| Compound | Space group | Case | Functional | Theoretical gap between filled and empty levels [eV] |
|---|---|---|---|---|
| In₅AlAs₆ | Cm | Sn on the As site (site 3 of 6), 8.33% Sn doping | DFT-PBE | 0.000 |